Simulation summary

Formula	System	Method	Remark	Isotropic ⁴³Ca hyperfine coupling a [MHz]	Axial ⁴³Ca hyperfine coupling b (A∥ = a + 2b) [MHz]
wurtzite AlN	calcium–scandium defect pair (Ca_Al–Sc_Al), charge +1, spin 1, about Cs symmetry, nucleus: Ca with 5 N at 2.18 to 2.75 Å, part of the defect, 2.22 Å from the atom with the most spin	DD-PBE0 on HSE06 geometries	the isotropic part lacks core polarization	-24.4	-3.62